Simulation summary

When FeNbF6 in P-1 is calculated with r2SCAN+U and HSE06, the strongest infrared line is 534 cm-1, the strongest infrared line's intensity is 814 km/mol, the total infrared intensity is 2946 km/mol and the highest polar longitudinal frequency is 670 cm-1.